First-principles data

Formula	System	Method	Electron effective mass [electron masses]
InSe	sheet, +1.5% biaxial strain in its plane	LDA	0.16